Simulation summary

Formula & Space group & Case & Functional & Remark & Result \\
\hline
TiO2:Sn (rutile, 1 Sn_Ti in 8 f.u.) & - & (101) film coherently strained to RuO2, space group P1 & DFT-PBEsol & not checked against measurements; for one orientation of the dopants & theoretical Eg 1.98 eV \\
aluminum-doped HfO2 in the polar Pca2_1 phase, Al on 6.25% of cation sites with compensating V_O on 1.56% of O sites & - & epitaxially strained to the (111) plane of the polar phase at -1% biaxial strain, in its own lowest-energy orientation, single Hf30Al2O63 SQS & DFT-PBEsol & not checked against measurements & theoretical Eg (counting any defect levels) 3.87 eV \\
monoclinic (P21/c) ZrO2 with Sb on 18.8% of the cation sites and compensating vacancies on 4.69% of the O sites & - & stress-free, one quasi-random Zr26Sb6O61 cell & DFT-r2SCAN & not checked against measurements & theoretical Eg (counting any defect levels) 2.26 eV \\
Sr-Si co-doped wurtzite GaN with 8.33% Sr and 8.33% Si on the cation sites & - & zero external stress, random alloy modelled by one Ga40Sr4Si4N48 SQS & DFT-HSE06 & this method missed its lab check & theoretical Eg (counting any defect levels) 2.62 eV \\
monoclinic (P21/c) HfO2 with Ti on 18.8% of the cation sites & - & stress-free, one quasi-random Hf26Ti6O64 cell & HSE06 on r2SCAN+rVV10 geometries & not checked against measurements & theoretical Eg (counting any defect levels) 4.50 eV \\
Pca2₁ ZrO2 with La on 6.25% and Ta on 6.25% of the cation sites & - & (001) film, εxx = εyy = -2%, single SQS cell (Zr28La2Ta2O64) & HSE06 on r2SCAN+rVV10 geometries & not checked against measurements & theoretical Eg (counting any defect levels) 5.21 eV \\
vacancy-compensated Y-doped HfO2 in the antipolar Pbca structure, 12.5% Y on cation sites, 3.12% V_O on O sites & - & zero external stress, random alloy modelled by one Hf28Y4O62 SQS & HSE06 on r2SCAN+rVV10 geometries & not checked against measurements & theoretical Eg (counting any defect levels) 5.46 eV \\
rutile-based superlattice of TiO2 and ZrO2 layered parallel to the (100) plane & - & 1/3 cation-layer period, stress-free, P2 symmetry & DD-PBE0 on r2SCAN+rVV10 geometries & not checked against measurements & theoretical Eg 4.67 eV \\
lutetium-doped wurtzite AlN (50% of cation sites) & - & zero external stress, random alloy modelled by one Al24Lu24N48 SQS & DFT-r2SCAN & the same calculation in HSE06 missed its lab check & theoretical Eg (counting any defect levels) 3.21 eV \\
Ge-substituted perovskite CaTiO3 (1 Ge on Ti sites per 8 formula units) & - & relaxed to zero stress, P-1 symmetry & HSE06 on r2SCAN+rVV10 geometries & not checked against measurements & theoretical Eg 4.05 eV \\
P21/c monoclinic phase of ZrO2 with Cd dopants at 3.12% of cation sites and charge-neutralizing O vacancies at 1.56% of sites & - & zero external stress, random alloy modelled by one Zr31CdO63 SQS & HSE06 on r2SCAN+rVV10 geometries & not checked against measurements & theoretical Eg (counting any defect levels) 5.02 eV \\
8-formula-unit perovskite SrTiO3 cell containing 1 Sr in place of Ti and 1 vacant O site & - & lowest-energy configuration found, zero stress, space group P1 & HSE06 on r2SCAN+rVV10 geometries & not checked against measurements & theoretical Eg 3.80 eV \\
tetragonal polymorph of HfO2 (P42/nmc) with 6.25% of its cation sites taken by Ba and 6.25% by Mo & - & zero external stress, random alloy modelled by one Hf28Ba2Mo2O64 SQS & DFT-HSE06 & not checked against measurements; the tetragonal cell is distorted, and is tetragonal only on average & theoretical Eg (counting any defect levels) 3.72 eV \\
monoclinic (P21/c) HfO2 with Zn on 9.38% of the cation sites and compensating vacancies on 4.69% of the O sites & - & stress-free, one quasi-random Hf29Zn3O61 cell & DFT (LDA) & not checked against measurements & theoretical Eg (counting any defect levels) 3.46 eV \\
calcium-doped Hf0.5Zr0.5O2 in the polar Pca2_1 phase, Ca on 3.12% of cation sites with compensating V_O on 1.56% of O sites & - & (001) film, εxx = εyy = -2%, single SQS cell (Zr16Hf15CaO63) & HSE06 on r2SCAN+rVV10 geometries & not checked against measurements & theoretical Eg (counting any defect levels) 5.18 eV \\
Ba4Hf3O10 & I4/mmm & - & DFT-PBEsol & this method missed its lab check; its symmetry isn't settled & theoretical Eg 3.56 eV \\
ZB AlN containing 8.33% ytterbium (cation basis) & - & zero external stress, random alloy modelled by one Al44Yb4N48 SQS & r2SCAN+rVV10 & the same calculation in HSE06 missed its lab check; 4f levels left out & theoretical Eg (counting any defect levels) 3.62 eV \\
Hf0.5Zr0.5O2 (polar orthorhombic, Pca2_1) co-doped with La on 6.25% and Ga on 6.25% of cation sites, with charge-compensating vacancies on 3.12% of the O sublattice & - & zero external stress, random alloy modelled by one Hf14Zr14La2Ga2O62 SQS & DFT-HSE06 & not checked against measurements & theoretical Eg (counting any defect levels) 5.03 eV \\
ZB AlN containing 25% ytterbium (cation basis) & - & zero external stress, random alloy modelled by one Al36Yb12N48 SQS & HSE06 on r2SCAN+rVV10 geometries & this method missed its lab check; 4f levels left out & theoretical Eg (counting any defect levels) 4.04 eV \\
rock-salt GaN doped with 33.3 at.% Lu (cation basis) & - & zero external stress, random alloy modelled by one Ga32Lu16N48 SQS & HSE06 on r2SCAN+rVV10 geometries & this method missed its lab check & theoretical Eg (counting any defect levels) 2.80 eV \\
wurtzite Al0.75Sc0.25N with Ga on 16.7% of the cation sites & - & (0001) film at -1% biaxial strain, one quasi-random Al28Sc12Ga8N48 cell, lowest unconstrained path found for polarization reversal in 48 formula units & HSE06 on r2SCAN+rVV10 geometries & - & theoretical Eg (at the transition state) 4.20 eV \\
Pca2₁ HfO2 with Lu on 12.5% and Nb on 12.5% of the cation sites & - & no applied stress, Hf24Lu4Nb4O64 quasirandom supercell (one configuration), homogeneous reversal via polar-spacer layer interchange & HSE06 on r2SCAN+rVV10 geometries & another path to the same state is lower & theoretical Eg (at the transition state) 5.03 eV \\
polar orthorhombic (Pca21) Hf0.5Zr0.5O2 with Y on 6.25% of the cation sites and Ta on 6.25% of the cation sites & - & stress-free, one quasi-random Hf14Zr14Y2Ta2O64 cell & HSE06 on r2SCAN+rVV10 geometries & not checked against measurements & theoretical Eg (counting any defect levels) 5.33 eV \\
P21/c Hf0.5Zr0.5O2 co-doped with 12.5% La and 6.25% Ge on the cation sublattice, charge-compensated by vacancies on 3.12% of O sites & - & zero external stress, random alloy modelled by one Hf13Zr13La4Ge2O62 SQS & HSE06 on r2SCAN+rVV10 geometries & not checked against measurements & theoretical Eg (counting any defect levels) 4.97 eV \\
tetragonal (P42/nmc) Hf0.5Zr0.5O2 with Ge on 3.12% of the cation sites and uncompensated vacancies on 3.12% of the O sites & - & stress-free, one quasi-random Zr16Hf15GeO62 cell & r2SCAN+rVV10 & not checked against measurements & theoretical Eg (counting any defect levels) 1.78 eV \\
NaCl-type AlN with Si on 18.8% of cation sites, compensated by 6.25% cation-site vacancies & - & zero external stress, random alloy modelled by one Al36Si9N48 SQS & HSE06 on r2SCAN+rVV10 geometries & this method missed its lab check & theoretical Eg (counting any defect levels) 5.10 eV \\
perovskite BaTiO3 with 2 Y for Ti and 1 O vacancy in 8 formula units & - & lowest arrangement found, stress-free, space group P1 & HSE06 on r2SCAN+rVV10 geometries & not checked against measurements & theoretical Eg 4.27 eV \\
t-phase ZrO2 (P42/nmc) with 12.5% La (cation-site basis) and 3.12% compensating O vacancies (O-site basis) & - & epitaxially strained to the (111) plane of the polar phase at 0% biaxial strain, in its own lowest-energy orientation, single Zr28La4O62 SQS & DFT-r2SCAN & not checked against measurements; the tetragonal cell is distorted, and is tetragonal only on average & theoretical Eg (counting any defect levels) 4.31 eV \\
perovskite-phase BaZrO3 & - & (001) film at +1% biaxial strain, space group Fmmm & HSE06 on r2SCAN+rVV10 geometries & not checked against measurements; its symmetry isn't settled & theoretical Eg 4.66 eV \\
ZB Ga0.75Sc0.25N containing 16.7% gadolinium (cation basis) & - & zero external stress, random alloy modelled by one Ga28Sc12Gd8N48 SQS & r2SCAN+rVV10 & the same calculation in HSE06 missed its lab check; 4f levels left out & theoretical Eg (counting any defect levels) 2.38 eV \\
dysprosium-doped Hf0.5Zr0.5O2 in the polar Pca2_1 phase, Dy on 6.25% of cation sites with compensating V_O on 1.56% of O sites & - & zero external stress, random alloy modelled by one Hf15Zr15Dy2O63 SQS & DFT-r2SCAN & not checked against measurements; 4f levels left out & theoretical Eg (counting any defect levels) 3.84 eV \\
TiO2:Be,F (rutile, 1 Be_Ti + 2 F_O in 16 f.u.) & - & lowest-energy configuration found, zero stress, space group P1 & DFT-PBEsol & not checked against measurements; the rutile cell is partly reconstructed; the rutile cell can't hold a distortion that may lower it & theoretical Eg 1.96 eV \\